Calculated properties

[WC] scheelite-type yttrium orthovanadate, H-for-O substitution (H_O), 6.25% H-doped: total spin moment per cell = 1 Bohr magnetons, highest spin magnetic moment among all atomic sites = 0.860 Bohr magnetons
[DFT (PBEsol)] zinc-blende aluminum phosphide (space group F-43m), Te-for-Al substitution (Te_Al), 3.7% Te-doped (remark: doubtful): total spin moment per cell = 0.239 Bohr magnetons, highest spin magnetic moment among all atomic sites = 0.026 Bohr magnetons
[optB86b-vdW] MgIn2HfO6 (space group R3), neutral Mg antisite on the In site (Mg_In) (site 1 of 2), 40-site supercell: total spin moment per cell = 0.999 Bohr magnetons, highest spin magnetic moment among all atomic sites = 0.090 Bohr magnetons
[PBEsol+SOC] HfSiO4 (hafnium silicate) (space group I4_1/amd), Na-for-Hf substitution (Na_Hf), 25% Na-doped: total spin moment per cell = 2.999 Bohr magnetons, highest spin magnetic moment among all atomic sites = 0.415 Bohr magnetons, magnitude of the largest atomic orbital magnetic moment = 0.003 Bohr magnetons
[DFT-LDA] perovskite zinc metagermanate (space group Pnma), Ag-for-Ge substitution (Ag_Ge), 1 in every 8 substituted: total spin moment per cell = 1 Bohr magnetons, highest spin magnetic moment among all atomic sites = 0.286 Bohr magnetons
[r2SCAN+rVV10] PbGe2Br6 (space group R-3m), neutral Li interstitial, 36-atom cell (remark: doubtful): total spin moment per cell = 0.098 Bohr magnetons, highest spin magnetic moment among all atomic sites = 0.012 Bohr magnetons
[TASK] HfTiGe2O8 (space group Cm), F-for-O substitution (F_O) (site 4 of 8), 1 in every 24 substituted: total spin moment per cell = 1 Bohr magnetons, highest spin magnetic moment among all atomic sites = 0.829 Bohr magnetons
[DSH] Zn3STe2 (space group C222), Al-for-Zn substitution (Al_Zn) (next to 4 Te), 1 in every 12 substituted (remark: doubtful): total spin moment per cell = 0.000 Bohr magnetons, highest spin magnetic moment among all atomic sites = 0.000 Bohr magnetons
[r2SCAN meta-GGA] Hf3TiO8 (space group Pm), La-for-Hf substitution (La_Hf) (site 3 of 3), 1 in every 12 substituted: total spin moment per cell = 1 Bohr magnetons, highest spin magnetic moment among all atomic sites = 0.468 Bohr magnetons
[AM05] GeS2 (germanium disulfide) (space group I-42d), Be-for-Ge substitution (Be_Ge), 1 in every 10 substituted: total spin moment per cell = 2 Bohr magnetons, highest spin magnetic moment among all atomic sites = 0.257 Bohr magnetons
[HSE06 hybrid DFT] K2MgSnTe4 (space group I-42m), neutral Mg vacancy, 32-atom cell (remark: doubtful): total spin moment per cell = 2 Bohr magnetons
[DFT (PBEsol)] K3NO3 (space group I4cm), Cl-for-O substitution (Cl_O) (6-fold site), 1 in every 12 substituted: total spin moment per cell = 1 Bohr magnetons, highest spin magnetic moment among all atomic sites = 0.111 Bohr magnetons
[r2SCAN meta-GGA] Sn7Ge9 (space group P3m1), neutral missing Ge atom (V_Ge) (site 2 of 9), 48-site supercell (remark: doubtful: the moment doesn't fit the electron count, so bands are partly filled on this k-mesh): total spin moment per cell = 0.667 Bohr magnetons, highest spin magnetic moment among all atomic sites = 0.097 Bohr magnetons
[rev-vdW-DF2] orthorhombic MgGeN2 (space group Pna21), B substituting for Ge, 1 in 8: total spin moment per cell = 1 Bohr magnetons, highest spin magnetic moment among all atomic sites = 0.278 Bohr magnetons
[HSE12] MnNb2S4Se2 (space group P3m1), Ti-for-Nb substitution (Ti_Nb) (site 2 of 2), 1 in every 8 substituted (remark: not the ground state; doubtful: the cells may differ in a second way, such as a distortion that only some of them made, so their differences needn't come from the stated change): total spin moment per cell = 18.8 Bohr magnetons, highest spin magnetic moment among all atomic sites = 3.887 Bohr magnetons
[DFT (PBEsol)] CsCdTlCl6 (space group P312), neutral missing Cl atom (V_Cl), 27-site supercell: total spin moment per cell = 1 Bohr magnetons, highest spin magnetic moment among all atomic sites = 0.266 Bohr magnetons